Simulation summary

Compound & Space group & Method & Result \\
\hline
orthorhombic In4SrGe2 & Cmmm & r2SCAN & R(450 nm) 69 %; R(550 nm) 72 %; R(633 nm) 72 %; R(650 nm) 71 % \\
orthorhombic VNi2BO6 & Pnma & r2SCAN+U & mean Bader charge on nickel atoms 1.38 e; mean Bader charge on vanadium atoms 2.35 e; mean Bader charge on boron atoms 2.42 e; mean Bader charge on oxygen atoms -1.26 e \\
monoclinic RuAuF6 & C2/m & r2SCAN+rVV10 & unsigned on-site spin magnetic moment (Ru, w/ SOC) 1.51 μB \\
orthorhombic Cr2GeN & Cmcm & r2SCAN & 3d-projected local density of states at the Fermi level per eV per chromium atom 1.05; 4s-projected local density of states at the Fermi level per eV per germanium atom 0.047; 4p-projected local density of states at the Fermi level per eV per germanium atom 0.35; 2p-projected local density of states at the Fermi level per eV per nitrogen atom 0.16 \\